Compound & Case & Method & Remark & log10(k/s⁻¹) from the adsorbed state at 250 °C \\
\hline
β-Si$_{3}$N$_{4}$(0001) with surface group densities of 6.0 nm⁻² (OH) and 6.0 nm⁻² (NH) & reaction O-[C3H9Si]* + Hf(NMe2)4 → O-Hf(NMe2)3* + [C3H9Si]NMe2 (Hf(NMe2)4 = tetrakis(dimethylamido)hafnium) at a full inhibitor layer of (dimethylamino)trimethylsilane (bound by SiMe3(NMe2) + H* → SiC3H9* + C2H7N; 2.0 per nm²), less one molecule per cell,, cell footprint 1.50 nm², gas pressure set to 10 Pa & transition-state theory on ωB97M-V//r2SCAN+rVV10 & not checked against measurements; an unconfirmed saddle; the slab has a lower form; with estimated vibrations & -11.5 \\
amorphous SiO2 with 4.1 OH per nm² & reaction O-H* + AlMe2(OiPr) → O-AlMe(OiPr)* + CH4 (AlMe2(OiPr) = isopropoxodimethylaluminium) at a full inhibitor layer of bis(dimethylamino)dimethylsilane (bound by SiMe2(NMe2)2 + H* → SiC4H12N* + C2H7N; 2.1 per nm²), less one molecule per cell,, 1.45 nm² cell, gas at 10 Pa & transition-state theory on optB88-vdW//r2SCAN+rVV10 & not checked against measurements; one patch of a glass that a learned potential made; the reference layer relaxed to a lower form; the slab has a lower form; with estimated vibrations & -0.4 \\
amorphous Al2O3 with 7.2 OH per nm² & reaction O-H* + AlMe2(OiPr) → O-AlMe(OiPr)* + CH4 (AlMe2(OiPr) = isopropoxodimethylaluminium) at a full inhibitor layer of (dimethylamino)trimethylsilane (bound by SiMe3(NMe2) + H* → SiC3H9* + C2H7N; 2.7 per nm²), 1.11 nm² cell, gas at 10 Pa & transition-state theory on rev-vdW-DF2//r2SCAN+rVV10 & not checked against measurements; one patch of a glass that a learned potential made; the slab has a lower form; with estimated vibrations & 1.3 \\
amorphous HfO$_{2}$ surface with an OH density of 6.7 nm⁻² & reaction Hf(NMe2)4 → HfC8H24N4(H)* (in which the surface's O-H bond parts, with what it took from the surface in brackets; Hf(NMe2)4 = tetrakis(dimethylamido)hafnium) at a full inhibitor layer of methanesulfonic acid (bound by MeSO3H + OH* → CH3SO3* + H2O; 4.2 per nm²), cell footprint 1.19 nm², gas pressure set to 10 Pa & transition-state theory on optB88-vdW//r2SCAN+rVV10 & not checked against measurements; one patch of a glass that a learned potential made; other bonds change too; with estimated vibrations & 0.1 \\
bare Ru(0001) surface & reaction [C6H15O3Si]* + Ru(chd)(CO)3 → [C6H15O3Si]Ru(chd)(CO)2* + CO (Ru(chd)(CO)3 = tricarbonyl(1,3-cyclohexadiene)ruthenium) at a full inhibitor layer of trimethoxy(propyl)silane (bound by Si(nPr)(OMe)3 → SiC6H15O3* + ½ H2; 1.9 per nm²), cell footprint 1.57 nm², gas pressure set to 10 Pa & transition-state theory on optB88-vdW//r2SCAN+rVV10 & not checked against measurements; with estimated vibrations & -7.5 \\